Calculated properties

Ru3WSi2 (110) surface in P4/mmm, no. 123, 8.1 Å thick layer
functional: r2SCAN meta-GGA
remark: doubtful
density of states within about 0.2 eV of the Fermi level: 0.456 states/eV per atom

AlB2-type TaB2 in P6/mmm, (11-20) surface, 6.2 Å film
functional: DFT-LDA
density of states within about 0.2 eV of the Fermi level: 0.227 states/eV per atom